Calculated properties

Crystal, Symmetry, System, Functional, Remark, Result
"intermediate in the aqueous cleavage of the Sn-O bond of Sn(OH)3-OGa(OH)2(H2O) (a cluster model of an oxide of In, Ga, Zn or Sn, such as IGZO or ITO) by HCl", -, "3 further explicit waters, etchant at 1 mol/L, its parts already together, a path on which the metal first binds the new group; at this point: with the bond whole and a new group other than water on the metal", B3LYP-D4/C-PCM, -, Sn–O distance to the leaving group 2.168 Å; new Sn–Cl bond length 2.453 Å; entering group–reaction centre–leaving group bond angle 89 degrees
Cu, Fm-3m, "pair of substitutional Co and F atoms on the Cu sublattice, 108-site supercell, 2.09 Å apart, on lattice sites 2.53 Å apart, sharing 4 host neighbours", PBEsol on rescaled r2SCAN geometries, the same calculation in r2SCAN missed its lab check on indium's pairs in Cu and Ag, binding energy Eb (positive values indicate an attractive interaction) -0.035 eV
bare (111)-oriented platinum surface, -, "ordered monolayer of the phosphonic acid C8H19O3P (R-PO(OH)2 → RPO3* + H2, R = octyl), 3.75 molecules per nm², 1 per cell", BEEF-vdW on rev-vdW-DF2 geometries, this kind of calculation missed its lab check; such changes were mostly too negative, change in work function after coating (Δφ) -1.21 eV
SiH3CH3(a) → CH3(a) + SiH3(a) on Si-terminated NiSi2(111) with 5.2 adsorbed CH2CHCH2 per nm², -, 1.15 nm² cell, harmonic transition-state theory on rev-vdW-DF2, "this method missed its lab check on clean surfaces' barriers; the layer has a lower arrangement that the search missed; the barrier may be too high, as the path starts above the reactants' lowest state; the layer rearranges into a higher form than its reference, and a lower one may exist; the search may have missed a lower arrangement of the layer", "log10 γ (reaction probability per gas-phase collision with the surface, no blocking by the layer, 300 °C) -31.0"
intermediate of the gas-phase ligand exchange Ti(N(CH3)2)4 + SiH2I2 → Ti(N(CH3)2)3I + SiH2IN(CH3)2, -, "singlet, with both the old and the new bonds", ωB97X-D3(BJ), -, Ti–N separation for the bond that undergoes scission in the reaction 2.14 Å; Mayer bond order of the reaction's scissile Ti–N bond 0.49; Si–I separation for the bond that undergoes scission in the reaction 2.50 Å; Mayer bond order of the reaction's scissile Si–I bond 0.91; distance between the Ti and I atoms that become bonded in the reaction 3.01 Å; Mayer bond order of the new Ti–I bond made by the reaction 0.40
monoclinic HfO2, -, "nearest-neighbor N_i–Nb_Hf pair, charge 0, on the O site with 3 Hf at 2.04 to 2.14 Å", DFT (r2SCAN), such values missed their lab check, "O 1s binding energy shift relative to defect-free bulk in the initial-state approximation (single atom 1.0 Å from the defect centre) 1.66 eV; initial-state ΔEB(O 1s), defective minus perfect crystal, for a single atom 2.2 Å from the defect centre (lower signed value of 2 site types there) -0.07 eV; initial-state O 1s core-level binding energy shift relative to the pristine crystal for an atom 2.2 Å from the defect center (higher value of 2 inequivalent site types at that distance) 0.44 eV; O 1s binding energy shift relative to defect-free bulk in the initial-state approximation (single atom 2.6 Å from the defect centre) 0.19 eV; O 1s binding energy shift relative to defect-free bulk in the initial-state approximation (single atom 2.7 Å from the defect centre) 0.18 eV; O 1s binding energy shift relative to defect-free bulk in the initial-state approximation (single atom 2.9 Å from the defect centre) 0.21 eV"
indium gallium zinc oxide (InGaZnO4), P2/m, "nearest-neighbor O_i–Hf_In pair, with its cations ordered, on the In site with 6 O neighbours at a mean 2.19 Å, net spin 1 μB at charge 0 and 0 μB at charge -1", hybrid DFT (HSE06), one charge is never the lowest (negative U), "mass-weighted displacement ΔQ between charge states 0 and -1 3.50 amu^½ Å; max. atomic displacement, 0/-1 0.23 Å"
Mo(110)/wz-Al0.67Sc0.33N(0001)/Mo(110) heterostructure under short-circuit conditions, -, "8 cation planes thick, ordered alloy with zigzag chains of the rarer cation, at +1% biaxial strain, bcc Mo strained to fit the film, abrupt single-domain model", PBEsol on r2SCAN+rVV10 geometries, the same calculation in r2SCAN+rVV10 missed its lab check; includes any change in the interface's bonding, switching-induced shift of the electron injection barrier (P away from minus toward the electrode) -0.29 eV
B–N bond cleavage in B(NH2)2–NHB(NH2)2 (cluster model of BN) by aqueous HF2⁻, -, "3 further explicit waters, etchant at 1 mol/L, associative path", LC-ωPBE-D3(BJ)/SMD//B3LYP-D4, "this method missed its lab check; in ωB97M-V/SMD it lies below a neighboring minimum, so is no barrier from that side", free energy of the hydrogen-transfer transition state TS2 with respect to the isolated reactants at 25 °C 49.3 kJ/mol; Gibbs free energy of TS3 (H transfer) relative to the separated reactants at 25 °C 44.9 kJ/mol
water-solvated [Nb(C6H4O2)(C6H5O2)(OH)2(H2O)] complex, -, "distorted octahedral, singlet, ligand bound by 3 phenolic O, protonated at phenolic O; ligand, in any protonation state: catecholate", ωB97M-V/SMD//B3LYP-D4 with no outer waters, -, highest occupied MO energy -8.078 eV; LUMO energy (may be a diffuse state) 0.270 eV; Gibbs energy of solvation in a continuum solvent -101.8 kJ/mol; molecular electric dipole moment 7.54 D
diamond (Fd-3m) with As on 0.781% of the C sites (1.4×10²¹ cm⁻³), -, "periodic array of neutral dopants, at the undoped r2SCAN lattice, no spin-orbit coupling", TASK on r2SCAN geometries, not checked against measurements, "Fermi energy referenced to the CBM (RBA, dopant-free host, same electron density) 0.281 eV; DOS at the Fermi level in the rigid-band approximation (undoped host, same electron density) 7.6e+21 per eV per cm³"
transition state for diffusion of P into the Si-terminated C49-TiSi2(021) surface, -, "axes a < c < b, 1.2 P atoms/nm², between its most stable site up to 2.37 Å deep and that 2.37 to 4.73 Å deep", rev-vdW-DF2, the real surface would probably be partly covered by its own adatoms; the saddle leads to a state with a displaced host atom, perpendicular height of phosphorus measured from the outermost atoms of the clean surface -5.70 Å; shortest P–Si distance 2.12 Å; shortest P–Ti distance 2.21 Å; Bader charge of the phosphorus atom -1.75 e
the gas-phase dissociation BMe3(PMe3) → BMe2(PMe3) + CH3, -, -, ωB97M-V//ωB97X-D3(BJ), not checked against measurements, bond dissociation energy D_0 3.68 eV
C, Fd-3m, "nearest-neighbor C_i–As_C pair, charge +2, spin 1/2, about Cs symmetry, nucleus: C with 3 C at 1.31 to 1.43 Å, part of the defect and with the most spin", PBEsol on HSE06 geometries, -, "isotropic HFCC for ¹³C 81.6 MHz; dipolar part of the ¹³C hyperfine interaction, (A∥ − A_iso)/2 60.2 MHz; Voronoi spin population of the atom 0.509 electrons"
protonolysis reaction SnCl4(g) + PH3(g) → Sn(PH2)Cl3(g) + HCl(g), -, -, ωB97X-D3(BJ), -, "entropy of activation at 298 K and 1 bar (singlet pathway, from separated reactants) -126.7 J/(mol K); vibrational zero-point component of Δ‡H on the singlet PES referenced to the separated reactants -2.2 kJ/mol"
gas-phase abstraction Co(EtCp)2 + OH → Co(cyclo[C(CH2CH2)CHCHCHCH])(EtCp) + H2O, -, -, transition-state theory with Eckart tunneling on PBE0-D3(BJ)//ωB97X-D3(BJ), not checked against measurements, log10 of the high-pressure-limit rate constant (cm³ molecule⁻¹ s⁻¹) at 100 °C -10.7; log10 of the high-pressure-limit rate constant (cm³ molecule⁻¹ s⁻¹) at 200 °C -11.1; log10 of the high-pressure-limit rate constant (cm³ molecule⁻¹ s⁻¹) at 300 °C -11.4; log10 of the high-pressure-limit rate constant (cm³ molecule⁻¹ s⁻¹) at 400 °C -11.6
gas-phase ion-pair formation e⁻ + In(NMe2)3 → In(NMe2)2⁻ + NMe2⁺ (rearranged) + e⁻, -, -, r2SCAN-D4//ωB97X-D3(BJ), not checked against measurements, thermodynamic threshold energy at 0 K 5.99 eV
interstitial Ga near the a-SiO2/a-InGaZnO4 interface in structure model 2, -, "0.9 Å into the amorphous InGaZnO4 from interface 2, bonded to 5 O at charge +3, bonded to 3 O + 1 Si at charge +1", TASK, one site in one model; includes a wider rearrangement of the stack; not converged with the cell's size; an unsure charge correction; its depth differs with its charge; the same calculation in HSE06 missed its lab check, effective correlation energy U_eff at charge state +2 -4.74 eV
gas-phase dissociative ionization e⁻ + Si(OH)(OEt)2 → Si(OEt)2⁺ + OH + 2 e⁻, -, -, CCSD(T)//ωB97X-D3(BJ), not checked against measurements, thermodynamic threshold energy at 0 K 11.75 eV
"GaAs(100)-(2×2), ending in As dimers with one H each", -, "C atom (in C5H16NSi, which has no bond to the surface; bonded to 3 H and N; one of 2 alike) of reacted SiMe3(NMe2) (turned into C5H16NSi (with H from the slab, with no bond to the surface)), coverage 0.78 per nm²", r2SCAN+rVV10, other products may be lower, d(C–H) 1.09 Å; d(C–N) 1.48 Å; height z (z = 0 at the top heavy atom of the adsorbate-free surface) 2.3 Å
3R-MoS2, -, Ce_Mo, r2SCAN+rVV10, -, Bader charge of the Ce atom in charge state -1 1.65 e; Bader charge of the Ce atom in charge state -2 1.61 e
GaAlAs2 (P-4m2) doped with cadmium to 3.4×10²⁰ cm⁻³ (3.12% of the aluminum sites), -, "ordered alloy, periodic array of neutral dopants, at the undoped r2SCAN lattice, no spin-orbit coupling", LAK on r2SCAN geometries, the same calculation in HSE06 missed its lab check, calculated bandgap shift of the undoped host with the same number of holes and a uniform compensating background 0.004 eV; optical bandgap increase of the undoped host with as many holes in a homogeneous neutralizing background 0.156 eV; optical mass m_opt with the acceptors replaced by host atoms and jellium at the same hole count 0.484 m0; unscreened plasmon energy of the undoped host at matched hole density in a homogeneous neutralizing background 0.988 eV
a-InZnO (In:Zn = 5:1), -, "In atom (neighbours O at 2.16, 2.17, 2.18, 2.19, 2.24 and 2.27 Å; nearest metal In at 3.01 Å), defect-free, quenched sample 3", DFT (r2SCAN), not checked against measurements; a learned potential made the glass, In 1s BE shift (initial state only) vs. mean In BE of the defect-free film -0.13 eV
w-AlN:Sb with Sb at 4.17% of cation sites, -, "stress-free, one quasi-random Al46Sb2N48 cell, uniform polarization reversal through the layered hexagonal structure", DFT (PBEsol), not checked against measurements, "energy offset of the reversed-polarization state from the starting state, without dopant migration -1.3 meV per formula unit; Ps = ΔP/2 along the c axis 126.1 μC/cm2"